Simulation summary

Compound, Space group, System, Theory, Result, measured
TiZn2, Fd-3m, started as R32, DFT (PBEsol), density of states within about 0.4 eV of the Fermi energy 0.741 states/eV per atom; spin polarisation of the electronic states near the Fermi level -13.81 %; largest local magnetic moment (spin contribution) 0.770 μB; total-energy difference E − E_P63/mmc -17.42 meV/atom, -
TiS, P63/mmc, -, DFT (PBEsol), crystallographic density D_x 4.642 g cm⁻³; ⟨d_NN⟩ 2.450 angstrom; unit cell dimension a 3.208 angstrom; lattice parameter c 6.416 angstrom; average of the 6 shortest interatomic distances from the S site 2.450 angstrom, "density 4.57 g/cm³ (x-ray), a = 3.299, c = 6.38 Å (NiAs type)"
Ti2SiGe, P-6m2, -1.6% biaxial strain in the (0001) plane, DFT (r2SCAN), average v_F 3.829 10⁵ m/s; strain energy E_s 4.093 meV/atom; avg. in-plane stress (+ = tension) -2.301 GPa, -
GaSc2YN4, R3m, -, PET-MAD-S 1.6+D3(BJ) (machine-learned potential), wavenumber of the lowest-lying optical phonon at the Brillouin zone centre (negative if imaginary) 94.64 cm⁻¹, -
Heusler Rh2CuSn, Fm-3m, +1.2% biaxial strain in the (001) plane, MACE-MPA-0 (machine-learned potential), wavenumber of the lowest-lying optical phonon at the Brillouin zone centre (negative if imaginary) 153.0 cm⁻¹, -
cubic double perovskite ReZnBa2O6, -, -, MS2, largest local magnetic moment (spin contribution) 0.753 μB, -
WMoGeSi3, P4mm, +1.2% biaxial strain in the (001) plane, PET-MAD-S 1.6 (machine-learned potential), strain energy E_s 5.267 meV/atom; avg. in-plane stress (+ = tension) 5.055 GPa, -
ordered Mg0.25Zn0.75S0.5Te0.5, P3m1, -, PBE+D3(BJ), elastic tensor component C13 35.14 GPa; elastic tensor component C33 90.77 GPa; elastic tensor component C44 16.71 GPa; Poisson's ratio (Voigt–Reuss–Hill average) 0.339; polycrystalline longitudinal sound velocity 4.237 km s⁻¹; transverse acoustic velocity v_T in polycrystalline form 2.090 km s⁻¹, -